At the mBJ level, Sr2SnTiO6 (Pmm2) (remark: doubtful) shows an electron effective mass of 1.50 m_0.

According to mBJ, PbAl2TiO6 (I-42m) (remark: doubtful) has an electron effective mass of 1.97 m_0.

According to rev-vdW-DF2, InBN₂ (Aem2, no. 39) has an electron effective mass of 0.48 m_0.

At the PBEsol+SOC level, Ga5AlP4As2 (Cm) (remark: doubtful) shows an electron effective mass of 0.33 m_0.

According to RPBE, Y2Al3BN6 (P3m1) has an electron effective mass of 0.26 m_0.

According to DFT-PBEsol, CsGaSeTe (Fmmm) has an electron effective mass of 0.38 m_0.

Experimentally, SnO2 (P42/mnm) has an electron mass of 0.3 m_e (density-of-states). According to TPSS, tin dioxide (P6₂22, no. 180) has an electron effective mass of 0.36 m_0.

At the LAK level, hafnium germanate (R-3m, no. 166) (fixed HfZrO₄ cell) shows an electron effective mass of 0.33 m_0.

According to DFT-PBE, tetragonal perovskite lead titanate (+1.5% uniaxial deformation along [001]) (remark: doubtful: it relaxed to a cell whose proportions differ from the given one's by over 8%) has an electron effective mass of 0.98 m_0.

At the DFT-PBEsol level, HfLi₈O₆ (R-3, no. 148) (remark: doubtful) shows an electron effective mass of 1.53 m_0.

At the DFT-PBE level, ordered Hf₀.₂₅Ti₀.₇₅O₂ (Pm, no. 6) (under biaxial strain of +2% in the (001) plane) shows an electron effective mass of 1.12 m_0.

According to DFT-PBEsol, GaSc₂N₃ (P3m1, no. 156) has an electron effective mass of 0.31 m_0.